Calculated properties

* InB3O6 (space group C2): r²SCAN max. energy harvesting FoM 31.7 GPa
* CsAs4F13 (space group I-4): r²SCAN max. energy harvesting FoM 3.7 GPa
* Ag2Bi2Al2S3Cl8 (space group P-62c): r2SCAN+rVV10 and r2SCAN max. energy harvesting FoM 0.21 GPa